DFT results

Task: estimate the r2SCAN+U result for RbGaCrF4 (Cm).
Answer: E_form -2.43 eV atom⁻¹

Task: estimate the r2SCAN+rVV10 result for orthorhombic Zr3Co4Sn3 (Imm2, orthorhombic).
Answer: E_form -0.44 eV atom⁻¹

Task: estimate the DFT (r2SCAN) result for orthorhombic La5PbBi2 (Ama2, orthorhombic).
Answer: E_form -0.92 eV atom⁻¹

Q: What does DFT (PBE) give for monoclinic LaB3O6 (C2/c, monoclinic)?
A: The E_form is -2.75 eV atom⁻¹.

Q: What does hybrid DFT (HSE06) give for CaZnOS (P63mc)?
A: The E_form is -1.98 eV atom⁻¹.

Q: What does DFT (r2SCAN) give for cubic Laves phase GdMg2?
A: The E_form is -0.11 eV atom⁻¹.

Q: What does r2SCAN+U give for tetragonal Ni2(PO4)Cl (I41/amd, tetragonal)?
A: The E_form is -1.69 eV atom⁻¹.

Q: What does DFT (r2SCAN) give for LiNiP (P4/nmm) (no spin)?
A: The E_form is -0.65 eV atom⁻¹.

Q: What does r2SCAN+U give for orthorhombic LuCrF6 (Imma, orthorhombic)?
A: The E_form is -3.67 eV atom⁻¹.

Q: What does r2SCAN+rVV10 give for monoclinic RbNiAuS2 (C2/m, monoclinic)?
A: The E_form is -0.69 eV atom⁻¹.

Q: What does r2SCAN+U give for orthorhombic Ba3Fe2O7 (Cmcm, orthorhombic)?
A: The E_form is -2.32 eV atom⁻¹.

Task: estimate the DFT (r2SCAN) result for tetragonal YCo4B4 (P42/n, tetragonal).
Answer: E_form -0.44 eV atom⁻¹

Task: estimate the r2SCAN+D4 result for triclinic C2I13Cl5 (P1, triclinic).
Answer: E_form -0.02 eV atom⁻¹

Q: What does DFT (PBE) give for rhombohedral Li3CoH6 (R-3, rhombohedral)?
A: The E_form is -0.32 eV atom⁻¹.

Task: estimate the DFT (r2SCAN) result for monoclinic Rb4Au4CdTl (C2/m, monoclinic).
Answer: E_form -0.21 eV atom⁻¹

Q: What does r2SCANh give for cubic LiZnGa3P4 (P-43m, cubic)?
A: The E_form is -0.55 eV atom⁻¹.